MnInP [#129], on the lattice of MgMnP
functional: HSE06
remark: doubtful; without LO-TO splitting
ω_max(Γ): 277 cm⁻¹

Fe3CoMn2 [P4/mmm], at 10 GPa
functional: PBEsol
remark: doubtful; without LO-TO splitting
ω_max(Γ): 295 cm⁻¹

RuAuZn2 [Fm-3m]
functional: PBEsol
remark: without LO-TO splitting
ω_max(Γ): 206 cm⁻¹

BiN2F5 [Immm], +3.6% shear strain between [010] and [100]
functional: LDA
remark: doubtful: it relaxed to a cell whose proportions differ from the given one's by over 8%; without LO-TO splitting
ω_max(Γ): 2302 cm⁻¹

In2AgCuS2Se2 [#1]
functional: PBEsol
remark: without LO-TO splitting
ω_max(Γ): 302 cm⁻¹

ordered Mg0.5Zn0.5O [#31]
functional: PBEsol
remark: without LO-TO splitting
ω_max(Γ): 581 cm⁻¹

Hf2Cr3Mn [R-3m], +3.6% uniaxial strain along [11-20]
functional: HSE06
remark: without LO-TO splitting
ω_max(Γ): 348 cm⁻¹

Fe5NiGa2 [I4/mmm], -1% biaxial strain in the (100) plane
functional: PBEsol
remark: without LO-TO splitting
ω_max(Γ): 324 cm⁻¹

RuN2 [#58]
functional: HSE06
remark: without LO-TO splitting
ω_max(Γ): 1077 cm⁻¹

ScYSi2 [#38], on the lattice of YScGe2
functional: HSE06
remark: without LO-TO splitting
ω_max(Γ): 331 cm⁻¹

Al5NbTaTi [#123]
functional: PET-OMat-S (machine-learned potential)
remark: without LO-TO splitting
ω_max(Γ): 315 cm⁻¹

Ga6N2P3As [#156], +3% biaxial strain in the (0001) plane, other dimensions held
functional: MACE-MPA-0 (machine-learned potential)
remark: without LO-TO splitting
ω_max(Γ): 495 cm⁻¹

Sn2GeSi [Pmm2]
functional: PET-OMat-S (machine-learned potential)
remark: without LO-TO splitting
ω_max(Γ): 325 cm⁻¹

BiLuRa2O6 [#225]
functional: PBEsol
remark: without LO-TO splitting
ω_max(Γ): 663 cm⁻¹

Cu2AgAsSe4 [#121], on the lattice of AgCu2AsS4
functional: r²SCAN
remark: without LO-TO splitting
ω_max(Γ): 306 cm⁻¹

ordered Ge0.7Si0.3 [#160], +2.4% biaxial strain in the (11-20) plane, other dimensions held
functional: MACE-MPA-0 (machine-learned potential)
remark: without LO-TO splitting
ω_max(Γ): 354 cm⁻¹